Task: estimate the HSE result for a (010)-oriented surface of indium gallium aluminum antimonide InGaAl3Sb5 [Cm] (6.6 Å thick film).
Answer: E_vac − E_VBM 5.19 eV

Q: What does LDA give for a Li4SeO5(001) slab [C2/c] (15.5 Å thick film)?
A: The E_vac − E_VBM is 5.65 eV.

Q: What does OFR2 give for a LaSbO4(001) slab [I4_1/a] (11.6 Å thick film)?
A: The E_vac − E_VBM is 6.99 eV.

Q: What does SCAN+rVV10 give for a KMgSbCl6(11-20) slab [P312] (6.7 Å thick film)?
A: The E_vac − E_VBM is 7.47 eV.